crystal, space group, system, theory, remark, result
reactant complex of the gas-phase oxidative addition RhCp(CO) + SiH2Cl2 → Rh(SiH2Cl)CpCl(CO), -, singlet, ωB97X-D3(BJ), -, molar entropy at 298 K and 1 bar referenced to the isolated reactants -170.8 J/(mol K); total Hirshfeld charge of the reactant 1 fragment -0.10 e
wurtzite AlN, P63mc, "Ge on Al's site, net spin 0 μB at charge +1 and 1 μB at charge 0", DD-r²SCAN, one charge is never the lowest (negative U), "mass-weighted structural difference ΔQ = (Σ m_i ΔR_i²)^½ between charge states +1 and 0 2.43 amu^½ Å; max. atomic displacement, +1/0 0.21 angstrom"
Rh adatom on the (311) surface of fcc Rh, -, ideal cut, PBEsol, the same calculation in r2SCAN missed its lab check, activation energy for migration along [0-11] 0.69 eV; activation energy for diffusion parallel to [0-11] (sum of formation and migration energies) 1.24 eV; migration barrier across [0-11] 1.56 eV; E_a (E_f + E_m) for diffusion across [0-11] 2.10 eV
lone In atom on free-standing graphene with a triangular tetravacancy (central C and its three neighbours missing) singly H-terminated at its 6 rim sites, -, -, HSE06+rVV10 on r²SCAN+rVV10 geometries, the same calculation in r2SCAN+rVV10 missed its lab check, "maximum binding energy over all sites, relative to the free atom (positive = bound) 1.73 eV; relative energy of the permeation transition state (reference: isolated atom) 0.75 eV; ΔE_min (ref. adatom on pristine sheet) -0.79 eV; energy at the through-sheet saddle point with respect to an adatom on the defect-free sheet 1.69 eV"
the gas-phase dissociative ionization e⁻ + Mo(NtBu)(NMe2) → Mo(NtBu) + NMe2⁺ + 2 e⁻, -, -, ωB97M-V//ωB97X-D3(BJ), "not checked against measurements; a ground state's spin is unsure; the ion is taken intact, though it has a lower isomer", thermochemical threshold at 0 K 12.27 eV
gas-phase reaction Fe(OAc)3 → Fe(OAc)2 + OAc, -, -, ωB97M-V//PBE0-D3(BJ), not checked against measurements, "bond dissociation enthalpy, ΔH_298 276.6 kJ/mol; ΔG (298 K, 1 bar) 221 kJ/mol; ΔG (500 K, 1 bar) 182 kJ/mol; ΔG (700 K, 1 bar) 144 kJ/mol"
amorphous Al2O3 with 7.2 OH per 100 Å² of surface, -, "reaction O-H* + Mo(PhEt)2 → O-Mo(PhEt)(PhEt·H)* (Mo(PhEt)2 = bis(ethylbenzene)molybdenum) at a full inhibitor layer of ethanol (bound by EtOH + OH* → C2H5O* + H2O; 5.4 per nm²), less one molecule per cell,, 1.11 nm² cell", optB88-vdW//r²SCAN+rVV10, not checked against measurements; a spectator ligand has slipped on or left its metal; one patch of a glass that a learned potential made; the slab has a lower form, reaction energy from the separated reactants to the adsorbed products 0.97 eV
addition WOF4(g) + SiH4(g) → WH(SiH3O)F4(g), -, -, ωB97X-D3(BJ), -, entropy of the singlet transition state relative to the separated reactants at 298 K and 1 bar -135.7 J/(mol K); zero-point vibrational energy contribution to the enthalpy of activation from separated reactants along the singlet path 7.8 kJ/mol
the gas-phase dissociative ionization e⁻ + Si(GeH3)F3 → SiF3⁺ + GeH3 + 2 e⁻, -, -, ωB97M-V//ωB97X-D3(BJ), not checked against measurements, thermochemical threshold at 0 K 12.42 eV
tetragonal (P42/nmc) HfO2 with Y on 6.25% of the cation sites and compensating vacancies on 1.56% of the O sites, -, "clamped to the polar phase's (111) plane at -1% biaxial strain, in its own lowest orientation, one quasi-random Hf30Y2O63 cell", PBEsol, "the same calculation in r2SCAN+rVV10 missed its lab check; the tetragonal cell is distorted, and is tetragonal only on average", "average clamped static dielectric constant 30.8; out-of-plane static dielectric constant (constant strain, fourfold axis ~55° from the surface normal) 30.4; lowest principal clamped static permittivity ε^S 21.7; intermediate principal static dielectric constant at constant strain 32.7; highest principal component of the static clamped-strain permittivity 38.1"
cubic NiAl, Pm-3m, "molybdenum on an aluminum site at an antiphase domain boundary lying on (112), with a shift of 1/2[11-1]", r²SCAN, -, "Q_Bader(Mo), site nearest the fault plane -0.34 e; d_min(Mo–X) at the site nearest the fault plane, X = any neighboring atom 2.459 angstrom; net atomic charge of Mo from Bader analysis, far from the fault 0.47 e; Mo nearest-neighbour distance far from the fault plane 2.492 angstrom; relaxation volume far from the fault 4.6 Å3"
3-atom Cu cluster on the Pt(111) surface, -, lowest flat-lying form, r²SCAN+rVV10, the program warned about an electronic state, "minimum intra-cluster Cu-Cu bond length 2.51 angstrom; distance to the nearest surface Pt atom 2.49 angstrom; Σq_Bader over the cluster atoms 0.81 e; m_s of the cluster (Hirshfeld, net) 0.0 μ_B; cluster–substrate binding energy excluding the relaxation of the detached cluster (positive = bound) 8.05 eV"
CH4 on CH3-passivated amorphous SiO2 with 4.1 Si-bound CH3 groups per square nanometre, -, "coverage 0.69 per nm², intact", ωB97M-V//r²SCAN+rVV10, "not checked against measurements; one small patch, and a learned potential made the glass", "adsorption energy, defined as E(adsorbate/surface) − E(surface) − E(free adsorbate) -0.22 eV"
Y-substituted wurtzite GaN (8.33% cation-site substitution), -, "stress-free, one quasi-random Ga44Y4N48 cell, uniform polarization reversal through the layered hexagonal structure", r²SCAN, -, P_sp (half the switching charge along c) 126.6 μC/cm2
a-In–Ga–Zn–O with cation ratio In:Ga:Zn = 3:1:2, -, "O atom (neighbours Ga at 1.88 Å (which has 5 O), Zn at 2.08 Å (5 O), In at 2.09 Å (5 O), Zn at 2.19 Å (5 O); 3.2 Å from the defect) at an O vacancy holding one H (charge +1; as H on metal; the missing O was bonded to 3 In; nearest metals In at 2.1 Å, In at 2.2 Å, In at 2.6 Å, Zn at 3.3 Å and Zn at 3.5 Å)", r²SCAN ΔSCF, "not checked against measurements; a learned potential made the glass; without the cell's charged background, about 0.2 eV higher per unit of positive charge", core-electron binding energy shift ΔCEBE of O 1s from the O mean in the defect-free film 0.16 eV
post-reaction complex of the ligand exchange AlH(CH3)2 + SiH2I2 → Al(CH3)2I + SiH3I in the gas phase, -, singlet, r²SCAN-D4//ωB97X-D3(BJ), not checked against measurements, enthalpy relative to the separated reactants at 298 K -114.5 kJ/mol